Computed values

With DFT-PBEsol, we obtain for tetragonal Ti$_5$HfN$_6$ (P4/mmm, #123) an e-ph resistivity at 300 K (I ∥ ab) of 16.35 uOhm cm, a phonon-induced electrical resistivity in the c direction at 300 K of 46.34 uOhm cm, a total EPC strength λ of 0.685 and an electron mean free path at 300 K of 3.886 nm.

With DFT-r2SCAN, we obtain for rhombohedral InHf$_2$S (R3m, #160) (at the lattice parameters of Ti$_2$InS) an e-ph resistivity at 300 K (I ∥ ab) of 23.83 uOhm cm, a phonon-induced electrical resistivity in the c direction at 300 K of 83.59 uOhm cm, a total EPC strength λ of 0.414 and an electron mean free path at 300 K of 5.291 nm.

With DFT-r2SCAN, we obtain for tetragonal Ni$_2$RuW (I4/mmm, #139) an e-ph resistivity at 300 K (I ∥ ab) of 41.63 uOhm cm, a phonon-induced electrical resistivity in the c direction at 300 K of 33.10 uOhm cm, a total EPC strength λ of 0.581 and an electron mean free path at 300 K of 3.205 nm.

With DFT-r2SCAN, we obtain for trigonal Zn$_2$Co$_2$Si (P$\bar{3}$m1, #164) an e-ph resistivity at 300 K (I ∥ ab) of 13.55 uOhm cm, a phonon-induced electrical resistivity in the c direction at 300 K of 30.11 uOhm cm, a total EPC strength λ of 0.263 and an electron mean free path at 300 K of 7.623 nm.

With DFT-r2SCAN, we obtain for Zr4InAl (P-6m2) an e-ph resistivity at 300 K (I ∥ ab) of 115.1 uOhm cm, a phonon-induced electrical resistivity in the c direction at 300 K of 49.56 uOhm cm, a total EPC strength λ of 0.824 and an electron mean free path at 300 K of 1.996 nm.

Calculations on tetragonal ZrCd (P4/nmm, #129) with DFT-PBEsol yield an e-ph resistivity at 300 K (I ∥ ab) of 22.90 uOhm cm, a phonon-induced electrical resistivity in the c direction at 300 K of 28.95 uOhm cm, a total EPC strength λ of 0.580 and an electron mean free path at 300 K of 7.038 nm.

With DFT-PBEsol, we obtain for WVC2 (P31m) (on the lattice of WTiC2) an e-ph resistivity at 300 K (I ∥ ab) of 46.94 uOhm cm, a phonon-induced electrical resistivity in the c direction at 300 K of 85.86 uOhm cm, a total EPC strength λ of 0.624 and an electron mean free path at 300 K of 3.021 nm.

Calculations on YZrB4 (P6/mmm) (1 + 1 superlattice) with DFT-PBEsol yield an e-ph resistivity at 300 K (I ∥ ab) of 7.551 uOhm cm, a total EPC strength λ of 0.259 and an electron mean free path at 300 K of 16.33 nm.

Calculations on tetragonal ZnHfIn (I4mm, #107) with DFT-PBEsol yield an e-ph resistivity at 300 K (I ∥ ab) of 17.56 uOhm cm, a phonon-induced electrical resistivity in the c direction at 300 K of 49.43 uOhm cm, a total EPC strength λ of 0.477 and an electron mean free path at 300 K of 5.996 nm.

Calculations on tetragonal InPtMg$_2$Sr (I4mm, #107) with DFT-r2SCAN yield an e-ph resistivity at 300 K (I ∥ ab) of 17.45 uOhm cm, a phonon-induced electrical resistivity in the c direction at 300 K of 12.12 uOhm cm, a total EPC strength λ of 0.393 and an electron mean free path at 300 K of 8.790 nm.

With DFT-PBEsol, we obtain for trigonal Al$_3$Pt$_2$ (P$\bar{3}$m1, #164) an e-ph resistivity at 300 K (I ∥ ab) of 5.253 uOhm cm, a phonon-induced electrical resistivity in the c direction at 300 K of 9.347 uOhm cm, a total EPC strength λ of 0.169 and an electron mean free path at 300 K of 29.61 nm.

With DFT-r2SCAN, we obtain for tetragonal CuCdPt$_2$ (P4mm, #99) (remark: doubtful) an e-ph resistivity at 300 K (I ∥ ab) of 5.785 uOhm cm, a phonon-induced electrical resistivity in the c direction at 300 K of 8.496 uOhm cm and an electron mean free path at 300 K of 14.12 nm.